Simulation summary

L12 TiIr3 in Pm-3m was studied in r²SCAN, where its mean Ti Bader volume equals 8.3 Å³ and its mean Ir Bader volume equals 16.3 Å³.
Within r²SCAN, the niobium palladium phosphide NbPd5P in P4/mmm is found to have a mean Nb Bader volume of 13.1 Å³, a mean Pd Bader volume of 16.1 Å³ and a mean P Bader volume of 13.2 Å³.
Within r2SCAN+rVV10, C17H16O2 in P-1 is found to have a mean C Bader volume of 9.9 Å³, a mean H Bader volume of 6.6 Å³ and a mean O Bader volume of 16.3 Å³.
Within r2SCAN+U, the lithium neptunium molybdenum oxide Li2NpMo2O10 in P-1 is found to have a mean Li Bader volume of 3.2 Å³, a mean Np Bader volume of 14.9 Å³, a mean Mo Bader volume of 10.9 Å³ and a mean O Bader volume of 17.9 Å³.
Tl2MnF4 in I4/mmm was studied in r2SCAN+U, where its mean Tl Bader volume equals 28.3 Å³, its mean Mn Bader volume equals 9.4 Å³ and its mean F Bader volume equals 14.2 Å³.
Zr4CP2N in P-3m1 was studied in r²SCAN, where its mean Zr Bader volume equals 12.7 Å³, its mean C Bader volume equals 15.5 Å³, its mean P Bader volume equals 22.2 Å³ and its mean N Bader volume equals 13.6 Å³.
Pt(NH3)2Cl2 in P4/mnc was studied in r2SCAN+rVV10, where its mean Pt Bader volume equals 18.1 Å³, its mean N Bader volume equals 12.7 Å³, its mean H Bader volume equals 3.6 Å³ and its mean Cl Bader volume equals 29.9 Å³.
Within r²SCAN, the lanthanum iridium germanide LaIr4Ge6 in I-42m is found to have a mean La Bader volume of 20.1 Å³, a mean Ir Bader volume of 20.3 Å³ and a mean Ge Bader volume of 16.4 Å³.
Within r²SCAN, intermetallic Fe3RhPt4 in Pmma is found to have a mean Fe Bader volume of 10.0 Å³, a mean Rh Bader volume of 14.0 Å³ and a mean Pt Bader volume of 17.2 Å³.
intermetallic La3Ni4In4 in Immm was studied in r²SCAN, where its mean La Bader volume equals 22.7 Å³, its mean Ni Bader volume equals 19.2 Å³ and its mean In Bader volume equals 22.3 Å³.
Within r²SCAN, BaBiO2(NO3) in Cm is found to have a mean Ba Bader volume of 24.5 Å³, a mean Bi Bader volume of 24.1 Å³, a mean N Bader volume of 5.9 Å³ and a mean O Bader volume of 15.5 Å³.
Within r2SCAN+rVV10, Hg2SeS in P-4m2 is found to have a mean Hg Bader volume of 26.2 Å³, a mean Se Bader volume of 30.2 Å³ and a mean S Bader volume of 26.4 Å³.
KBaAmO4 in I4mm was studied in r²SCAN, where its mean K Bader volume equals 19.6 Å³, its mean Ba Bader volume equals 25.8 Å³, its mean Am Bader volume equals 14.2 Å³ and its mean O Bader volume equals 16.1 Å³.
the cesium mercury chloride CsHg2Cl5 in P21/m was studied in r2SCAN+rVV10, where its mean Cs Bader volume equals 37.0 Å³, its mean Hg Bader volume equals 22.3 Å³ and its mean Cl Bader volume equals 30.0 Å³.
Within r²SCAN, the bismuth hafnium tantalum oxide BiHfTaO6 in P-31c is found to have a mean Bi Bader volume of 18.0 Å³, a mean Hf Bader volume of 10.0 Å³, a mean Ta Bader volume of 9.0 Å³ and a mean O Bader volume of 14.4 Å³.
Within r²SCAN, ZrMo in P4/nmm is found to have a mean Zr Bader volume of 18.2 Å³ and a mean Mo Bader volume of 19.6 Å³.
Within r²SCAN, intermetallic La2Ni4Al3 in Cmce is found to have a mean La Bader volume of 20.7 Å³, a mean Ni Bader volume of 19.2 Å³ and a mean Al Bader volume of 11.2 Å³.
ZnAl2O4 spinel in Fd-3m was studied in r²SCAN, where its mean Zn Bader volume equals 10.1 Å³, its mean Al Bader volume equals 3.2 Å³ and its mean O Bader volume equals 12.4 Å³.
Ba4PbAt4 in C2/m was studied in r2SCAN+rVV10, where its mean Ba Bader volume equals 32.1 Å³, its mean Pb Bader volume equals 64.4 Å³ and its mean At Bader volume equals 63.7 Å³.
ScMo3B4 in Amm2 was studied in r²SCAN, where its mean Sc Bader volume equals 8.8 Å³, its mean Mo Bader volume equals 13.6 Å³ and its mean B Bader volume equals 9.0 Å³.
Within r²SCAN, intermetallic Y2Mn2Ni15 in R-3m is found to have a mean Y Bader volume of 14.1 Å³, a mean Mn Bader volume of 11.2 Å³ and a mean Ni Bader volume of 12.6 Å³.
intermetallic TmAu3Al7 in R-3c was studied in r²SCAN, where its mean Tm Bader volume equals 16.0 Å³, its mean Au Bader volume equals 36.1 Å³ and its mean Al Bader volume equals 10.0 Å³.
Within r²SCAN, SrCuPuS3 in Cmcm is found to have a mean Sr Bader volume of 19.1 Å³, a mean Cu Bader volume of 13.4 Å³, a mean Pu Bader volume of 19.8 Å³ and a mean S Bader volume of 27.9 Å³.
the radium iridium oxide Ra3IrO6 in C2/m was studied in r²SCAN, where its mean Ra Bader volume equals 27.1 Å³, its mean Ir Bader volume equals 10.6 Å³ and its mean O Bader volume equals 14.6 Å³.